| Formula | Symmetry | Method | Lattice constant a [Å] | Lattice constant b [Å] | Lattice constant c [Å] |
|---|---|---|---|---|---|
| Gd2Co3Sn5 | Ibam | PBE+U | 10.43 | 12.66 | 6.264 |